Computed values

| Formula | Symmetry | Case | Functional | Remark | Result |
|---|---|---|---|---|---|
| nitrogen substituting for oxygen in amorphous InGaZnO<sub>4</sub> | - | charge +1, as N bonded to an O, with O bonded to Ga at 1.89 Å, Ga at 1.96 Å, and N bonded to Zn at 1.98 Å, In at 2.21 Å, In at 2.33 Å | r2SCAN meta-GGA | a learned potential made the glass | r(O–N) 1.522 Å; harmonic wavenumber of the highest localised defect vibration (host immobilised) 777 cm^-1; atoms-in-molecules (AIM) charge on that oxygen atom -0.94 e; atoms-in-molecules (AIM) charge on that nitrogen atom -0.84 e |
| a 4-atom Zn cluster on bare monoclinic HfO2(-111) | - | lowest form found, unreacted with the surface | DFT (PBEsol) | the same calculation in r2SCAN+rVV10 missed its lab check | −E<sub>form</sub> per atom of the adsorbed cluster, relative to isolated adatoms (positive = stable) 0.29 eV; single-atom removal energy, referenced to an isolated adatom on the surface 0.38 eV; excess energy per atom relative to the bulk metal 0.92 eV; E<sub>b</sub>/n relative to isolated gas-phase atoms (positive = bound) 0.67 eV; E_2 + E_2 − E<sub>N</sub> (adsorbed clusters, N the total number of atoms) 0.78 eV |
| hydroxyl-terminated α-Al<sub>2</sub>O<sub>3</sub>(0001) at a bridging OH coverage of 15.3 nm⁻² | - | Mo atom (in F4Mo; bonded to 4 F, and to 3 O of the surface) of the adsorbed product of the step O-H* + O-MoF5* → (O)2MoF4* + HF (earlier: MoF6 binds at O-H and loses F as HF), surface concentration Γ = 0.73 nm⁻² | r²SCAN+rVV10 | the product may have lower forms | shortest Mo–F bond length 1.87 Å; longest Mo–F bond length 1.94 Å; minimum Mo–O bond distance to the substrate 1.85 Å; maximum Mo–O bond distance to the substrate 2.32 Å; height relative to the topmost heavy atom of the surface before adsorption 1.2 Å |
| α-cristobalite SiO2(101) with 4.9 single silanols per nm² | - | band of the bend of CH bonded to two C and Hf (the 5th highest in wavenumber of 5 such; 3 modes per cell) at the reacting site before the step O-Hf(C5H5)(NMe2)2* → O-HfH(C5H5)(NMe2)* + MeN=CH2 (earlier: HfCp(NMe2)3 binds at O-H and loses NMe2 as HNMe2), 1.6 nm² cell | DFT (PBEsol) | such values missed their lab check in r2SCAN+rVV10 | intensity-weighted mean harmonic frequency 791 cm^-1 |
| Ru(0001) with adsorbed CH<sub>3</sub>C(O)NCH<sub>2</sub> | - | - | RPBE//rev-vdW-DF2 | the same calculation in rev-vdW-DF2 missed its lab check | E<sub>ads</sub> (negative if bound) -1.54 eV; E<sub>f</sub> (vs. CH<sub>4</sub>(g), NH<sub>3</sub>(g), H<sub>2</sub>O(g), H<sub>2</sub>(g)) 3.81 eV |
| Ta_3 on unpassivated Si(100) p(2×2) (buckled-dimer reconstruction) | - | lowest-energy 3D or upright configuration | r²SCAN+rVV10 | an atom lies within the surface | shortest Ta-Ta internuclear distance in the cluster 2.60 Å; minimum distance to surface Si atoms 2.45 Å; net atomic charge summed over the cluster, Bader method 1.98 e; total Hirshfeld spin moment of the cluster 0.3 μ_B; cluster–substrate binding energy excluding the relaxation of the detached cluster (positive = bound) 11.82 eV |
| copper | Fm-3m | S interstitial migration | r²SCAN+rVV10 + harmonic transition-state theory on rescaled r²SCAN geometries and vibrations | not checked against measurements; the small cell strains the saddle, raising its energy; most of the impurity would be trapped at vacancies, so a measured diffusivity would be lower | common logarithm of the diffusion constant in m² s⁻¹ at 100 °C -14.8; common logarithm of the diffusion constant in m² s⁻¹ at 400 °C -10.9; common logarithm of the diffusion constant in m² s⁻¹ at 800 °C -9.1; diffusion activation energy Q (from the slope of the Arrhenius plot at 400 °C) 0.64 eV; log10 D<sub>0</sub> (D<sub>0</sub> in m²/s, T = 400 °C) -6.1 |
| cyclo[CCCH(O)CHCHCH](ads) + O(ads) → cyclo[CCCCH(O)CHCH](ads) + OH(ads) on Mo(321) | - | - | optB88-vdW//rev-vdW-DF2 | not checked against measurements | ΔE<sub>r</sub> (each adsorbed species calculated separately) 0.85 eV |